Computed values

- SiH₃ on clean C54-TiSi₂(001), associative (non-dissociative) adsorption at 0.64 nm⁻²: r2SCAN+rVV10 (remark: the thin slab distorts; the surface is metastable, as it has a lower form) shortest bond from adsorbate Si to surface Ti 2.89 Å, min d(Si–Si) (adsorbate–substrate) 2.33 Å, shortest bond from adsorbate H to surface Ti 1.85 Å, largest change in Si-H bond length on adsorption 0.244 Å